Within r2SCAN+rVV10, the etch step (*O)2Si(OH)2 + HCl(g) → (*O)2SiCl(OH) + H2O(g) (HCl replacing OH) on OH-covered SiO$_{2}$ (0001) surface (α-quartz model) with 9.7 silanediol-type hydroxyls per nm², counted as OH (surface unit cell of 1.44 nm²) is found to have a new Si–Cl bond length in the product of 2.05 angstrom.
Within r2SCAN+rVV10, the etch step (*Si)SiCl3 → *SiCl + SiCl2(g) (SiCl2 leaving; once the site has reacted with 2 HCl) on Cl-terminated Si(100)-(2×1), one Cl per dimer atom (surface unit cell of 1.18 nm²) (remark: includes the strain of a crowded layer) is found to have a new Si–Cl bond length in the product of 2.09 angstrom.
The etch step (*Ge)(*GeH)(*Si)SiH + Cl2(g) → (*Ge)(*Si)SiHCl + *GeHCl (Cl2 breaking the Si-Ge dimer bond) on Si0.5Ge0.5(100)-(2×1), with one H on each dimer atom (at a site where one Si atom starts bonded to H at 1.49, Si at 2.36, Ge at 2.40, Ge at 2.45 Å, 1.22 nm² cell) was studied in r2SCAN+rVV10 (remark: one random arrangement of the alloy), where its new Si–Cl bond length in the product equals 2.06 angstrom and its new Ge–Cl bond length in the product equals 2.18 angstrom.
Within r2SCAN+rVV10, the etch step (*C)3SiH + HCl(g) → (*C)2SiHCl + *CH (HCl breaking the Si-C back bond) on 4H-SiC(0001):H (1 H per top Si) (0.98 nm² supercell) (remark: on the hexagonally stacked one of this polytype's two terraces) is found to have a new Si-Cl bond length in the product of 2.07 angstrom and a new C-H bond length in the product of 1.08 angstrom.
The etch step (*N)2(*NH)SiF + HCl(g) → (*N)(*NH)SiClF + *NH (HCl breaking the Si-N back bond (to *N)) on β-Si$_{3}$N$_{4}$ (0001) slab with 6.0 surface NH$_{2}$ and 6.0 surface NH per square nanometer (surface unit cell of 1.50 nm²) was studied in r2SCAN+rVV10, where its new Si–Cl bond length in the product equals 2.33 angstrom and its new N–H bond length in the product equals 1.00 angstrom.